acetone adsorbed on bare monoclinic WO3(001), molecular adsorbate, areal density 0.92 nm⁻² by ωB97M-V//r2SCAN+rVV10 => electronic adsorption energy ΔE_ads, exothermic negative -1.38 eV
bixbyite In2O3 (Ia-3), Cu on In's site, on the In site with 6 O neighbours at a mean 2.18 Å, net spin 3 μB at charge +1 and 2 μB at charge 0 by HSE06 hybrid DFT (remark: the spin is unsure; such energies were too low in their lab check) => vertical emission energy for radiative capture of an electron by the defect in charge state +1 1.26 eV
tricarbonyl(2,3-dimethylbutadiene)ruthenium adsorbed on α-cristobalite SiO2(101) with 2.4 OSiMe3 and 2.4 OH per nm², coverage 0.61 per nm², intact by r2SCAN+rVV10 (remark: distant slab atoms move, so it may depend on the cell's size; one of several forms of this termination) => deformation energy of the substrate 0.04 eV, adsorbate strain energy (distortion/interaction analysis) 0.01 eV, adsorbate-surface interaction energy E_int at the adsorbed geometry -0.66 eV, nonlocal correlation contribution to the adsorption energy (dispersion) -0.46 eV
gas-phase reaction CH2F2 → CHF2 + H by ωB97M(2)//PBE0-D3(BJ) (remark: not checked against measurements) => reaction enthalpy at 298 K 423.9 kJ mol⁻¹